With harmonic transition-state theory on r²SCAN+rVV10//rev-vdW-DF2, we obtain for the reaction Mo(CH2CHCH2)Cp(CO)2* → Mo(CH2CHCH2)(CO)2* + (Cp)* on Mo(321) precovered with 1.8 CH2CHCH2 per nm² (surface cell area 1.67 nm²) (remark: the same calculation in rev-vdW-DF2 missed its lab check on clean surfaces' barriers; the layer rearranges into a higher form than its reference, and a lower one may exist; an adsorbate's ring lies on the surface, and has nearly left its metal; the search may have missed a lower arrangement of the layer; may be too fast, as any rise to the separated fragments isn't counted) a decadic logarithm of the forward rate coefficient in s⁻¹ at 200 °C of 6.1, a decadic logarithm of the forward rate coefficient in s⁻¹ at 300 °C of 7.3 and a decadic logarithm of the forward rate coefficient in s⁻¹ at 400 °C of 8.2.
With harmonic transition-state theory on optB88-vdW//rev-vdW-DF2, we obtain for the reaction Ir(CH2CHCHCH2)(Cp)* + O* → Ir(cyclo[CCHCHCHCH])(CH2CHCHCH2)* + OH* on Ir(211) precovered with 7.7 O per nm² (surface cell area 1.82 nm²) (remark: the same calculation in rev-vdW-DF2 missed its lab check on clean surfaces' barriers; may be too fast, as any rise to the separated fragments isn't counted) a base-10 logarithm of the per-site forward rate constant in s⁻¹ at 200 °C and unit coverages of 3.2, a base-10 logarithm of the per-site forward rate constant in s⁻¹ at 300 °C and unit coverages of 4.8 and a base-10 logarithm of the per-site forward rate constant in s⁻¹ at 400 °C and unit coverages of 6.0.
With harmonic transition-state theory on optB88-vdW//rev-vdW-DF2, we obtain for cyclo[C(O)CCH2CHCHCCHCH]_ad + O_ad → cyclo[C(O)CCHCHCHCCHCH]_ad + OH_ad on the (100) surface of Rh (remark: the same calculation in rev-vdW-DF2 missed its lab check on barriers) a base-10 logarithm of the per-site forward rate constant in s⁻¹ at 200 °C and unit coverages of 3.6, a base-10 logarithm of the per-site forward rate constant in s⁻¹ at 300 °C and unit coverages of 5.3, a base-10 logarithm of the per-site forward rate constant in s⁻¹ at 400 °C and unit coverages of 6.4 and a base-10 logarithm of the per-site reverse rate constant in s⁻¹ at 300 °C and unit coverages of 4.4.